Calculated properties

the aqueous cleavage of the Si-O bond of Si(OH)3-OH by H3PO4, 4 further explicit waters, etchant at 1 mol/L, associative path | r2SCAN-D4/SMD//B3LYP-D4 (remark: this method missed its lab check; the change with temperature is unreliable) | base-10 logarithm of the per-bond Eyring rate in s⁻¹ at 80 °C and an etchant concentration of 1 mol L⁻¹: 2.5 | base-10 logarithm of the per-bond Eyring rate in s⁻¹ at 160 °C and an etchant concentration of 1 mol L⁻¹: 2.5